DFT results

crystal & case & theory & remark & CBM weight on layer 2 from the bottom [%] & CBM weight on layer 3 from the bottom [%] \\
\hline
stack of MoSe2, WSe2 and WSe2 (bottom to top) in AbA BcB CbC stacking & sites lettered from the bottom, anions in capitals, strained to a common lattice & rev-vdW-DF2 with spin-orbit coupling & not checked against measurements & 34 & 7 \\
stack of α-In2Se3-type In2S3 (fourfold side down), α-In2Se3-type In2S3 (fourfold side down) and α-In2Se3-type In2S3 (fourfold side up) (bottom to top) in AbBcA BaAcB AcBbA stacking & sites lettered from the bottom, anions in capitals & r²SCAN+rVV10 & not checked against measurements; rough, as the gap is nearly or fully closed & 5 & 1 \\
a stack of MoS2, WS2 and WS2 (bottom to top) in AbA CaC AcA stacking & sites lettered from the bottom, anions in capitals, strained to a common lattice & rev-vdW-DF2 with spin-orbit coupling & not checked against measurements & 48 & 10 \\
a 3-layer stack of MoSi2N4 in AbBcBbA BcCaCcB CaAbAaC stacking & sites lettered from the bottom, anions in capitals & HSE06 on r²SCAN+rVV10 geometries & not checked against measurements & 0.00 & 100 \\
stack of α-In2Se3 (fourfold side down), α-In2Se3 (fourfold side up) and α-In2Se3 (fourfold side down) (bottom to top) in AbBcA BaCcB CaAbC stacking & sites lettered from the bottom, anions in capitals & HSE06 on r²SCAN+rVV10 geometries & not checked against measurements & 45 & 43 \\
stack of α-In2Se3-type Ga2Se3 (fourfold side up), α-In2Se3-type Ga2Se3 (fourfold side down) and α-In2Se3-type Ga2Se3 (fourfold side down) (bottom to top) in AcBbA BaAcB AbBcA stacking & sites lettered from the bottom, anions in capitals & r²SCAN+rVV10 & not checked against measurements; rough, as the gap is nearly or fully closed & 48 & 3 \\
3-layer WSe$_{2}$ with AbA CaC AbA stacking & sites lettered from the bottom, anions in capitals & HSE06 on r²SCAN+rVV10 geometries & not checked against measurements & 54 & 23 \\
3-layer stack of GaSe in AbbA BccB AbbA stacking & sites lettered from the bottom, anions in capitals & rev-vdW-DF2 with spin-orbit coupling & not checked against measurements & 38 & 31 \\
van der Waals stack of 3 WS$_{2}$ monolayers in AbA/BcB/AbA registry & sites lettered from the bottom, anions in capitals & HSE06 on r²SCAN+rVV10 geometries & not checked against measurements & 0.00 & 50 \\
a 3-layer stack of BN in Ab Bc Ca stacking & sites lettered from the bottom, anions in capitals & rev-vdW-DF2 with spin-orbit coupling & not checked against measurements & 42 & 44 \\
a 3-layer stack of MoS2 in AbA BcB CbC stacking & sites lettered from the bottom, anions in capitals & HSE06 on r²SCAN+rVV10 geometries & not checked against measurements & 0.00 & 0.00 \\
3-layer stack of H-MoTe2 in AbA BcB CbC stacking & sites lettered from the bottom, anions in capitals & r²SCAN+rVV10 & not checked against measurements & 45 & 26 \\